Computed values

tetragonal strontium zirconium trioxide, at 3 GPa by DFT-LDA → calculated E_gap 3.7 eV
Y2NiZn (space group P21/m), -1.6% uniaxial strain along [001] by mBEEF → electronic density of states near the Fermi level (within about 0.2 eV) 0.826 states/eV per atom
tetragonal MoPd5Si4 (space group P4/mmm, No. 123) by DFT (PBEsol) → density 8.834 g/cm³, average nearest-neighbour interatomic distance 2.586 Å, unit-cell edge length a 2.908 Å, c lattice constant 16.46 Å, average distance from the Pd site to the atoms in its nearest-neighbour shell 2.696 Å
trigonal ordered Mg0.125Hg0.875S0.5Se0.5 (space group P3m1, No. 156), +2.4% biaxial strain in the (11-20) plane, other dimensions held by r2SCAN meta-GGA → average nearest-neighbour interatomic distance 2.632 Å, distance from selenium to the closest atom in its first coordination shell 2.646 Å, longest Se bond length in the first coordination shell 2.747 Å
orthorhombic MgO2Sn (space group Imma, No. 74), on the lattice of CdSnO2 by HSEsol → calculated E_gap 2.5 eV
HfSi2C3 (space group P3m1), at 6 GPa by r2SCAN meta-GGA → calculated E_gap 1.3 eV
MnFePb2 (space group P4/mmm) by PET-OMat-S (machine-learned potential) (remark: doubtful: it relaxed to a cell whose proportions differ from the given one's by over 8%) → elastic constant C11 61.66 GPa, elastic constant C12 75.45 GPa, elastic constant C13 59.29 GPa, elastic constant C33 78.63 GPa, elastic constant C44 2.48 GPa
tetragonal Al3Co4Ti (space group I4/mmm, No. 139), at 9 GPa by PET-OMat-S (machine-learned potential) → mean atomic volume 11 Å³ per atom